Simulation summary

* paraelectric TaLiO3: r²SCAN mean optical dielectric constant 4.90; vs lab value: TaLiO3 (R3c): electronic permittivity 4.53 (single crystal, along c, 300 K, infrared reflectivity fit)
* half-Heusler PtTbSb: r²SCAN mean optical dielectric constant 17.86
* InSbS3 (Pnma, orthorhombic): r²SCAN mean optical dielectric constant 8.40, isotropic average of the static dielectric tensor 26.3, average polar optical phonon (POP) energy 26 meV, ⟨ħω_ph⟩ 23 meV
* Na2BaTi2Si4O14 (Ima2): r²SCAN mean optical dielectric constant 3.09
* magnetoplumbite-type Ga12SrO19: r²SCAN mean optical dielectric constant 3.88
* TiGeO3 (I4/m, tetragonal): r2SCAN+U+rVV10 and r2SCAN+U and r2SCAN mean optical dielectric constant 5.10
* HgAg2GeTe3S (Cm, monoclinic): r2SCAN+rVV10 and r2SCAN mean optical dielectric constant 12.02
* BaSrZrS4 (I4mm): r2SCAN+rVV10 and r2SCAN mean optical dielectric constant 6.47
* ordered Bi2Te1.5Se1.5 (Cm, monoclinic): r2SCAN+rVV10 and r2SCAN mean optical dielectric constant 19.04
* 2H-MoSe2: r²SCAN mean optical dielectric constant 12.90, isotropic average of the static dielectric tensor 13.2, average polar optical phonon (POP) energy 37 meV, ⟨ħω_ph⟩ 25 meV; vs lab value: electronic permittivity 17.1 (2H, in the basal plane, infrared reflectivity), static permittivity 17.8 (2H, in the basal plane, infrared reflectivity)
* β-TaON: r²SCAN mean optical dielectric constant 7.90, isotropic average of the static dielectric tensor 24.7, average polar optical phonon (POP) energy 86 meV, ⟨ħω_ph⟩ 52 meV
* PbSe3 (P2_1/m, monoclinic): r2SCAN+rVV10 and r2SCAN mean optical dielectric constant 16.71
* SrInAlF6 (P312): r²SCAN mean optical dielectric constant 2.32
* ZnBa2O3 (C2/c, monoclinic): r²SCAN mean optical dielectric constant 4.00, isotropic average of the static dielectric tensor 18.7, average polar optical phonon (POP) energy 49 meV, ⟨ħω_ph⟩ 28 meV
* Ga3AgAs2Se2 (P-4m2, tetragonal): r²SCAN mean optical dielectric constant 9.89
* Zr2TiO6 (P42/mnm): r²SCAN mean optical dielectric constant 5.30, isotropic average of the static dielectric tensor 64.0, average polar optical phonon (POP) energy 85 meV, ⟨ħω_ph⟩ 45 meV
* ZnHg2S3 (Cmc2_1, orthorhombic): r²SCAN mean optical dielectric constant 7.67
* Ca11Si4O18S (I4/mmm, tetragonal): r²SCAN mean optical dielectric constant 3.13
* InSr2SbS5 (Cmc2_1, orthorhombic): r2SCAN+rVV10 and r2SCAN mean optical dielectric constant 6.73
* GaCdSbTe (R3m, rhombohedral): r2SCAN+rVV10 and r2SCAN mean optical dielectric constant 12.17
* TaY3O7 (Cmcm, orthorhombic): r²SCAN mean optical dielectric constant 4.24
* buetschliite (K2CaC2O6): r²SCAN mean optical dielectric constant 2.50, isotropic average of the static dielectric tensor 6.6, average polar optical phonon (POP) energy 50 meV, ⟨ħω_ph⟩ 60 meV
* AgErS2 (I4_1md, tetragonal): r²SCAN mean optical dielectric constant 6.88
* In2BiSbO8 (Cmmm, orthorhombic): r²SCAN mean optical dielectric constant 5.13